First-principles data

formula; space group; case; theory; HSE06+G0W0 offset of the lowest empty d level above the conduction band minimum [eV]
monoclinic iron(II) oxide (FeO); C2/c; start: HSE06; spin-polarised G0W0 from HSE06; 1.20
monoclinic TlCu2O4; C2/c; start: HSE06; spin-polarised G0W0 from HSE06; 0.13
KCrSe; P4/nmm; start: HSE06; spin-polarised G0W0 from HSE06; 3.03
tetragonal chromium arsenate (CrAsO4); I4_1md; start: HSE06; spin-polarised G0W0 from HSE06; 2.34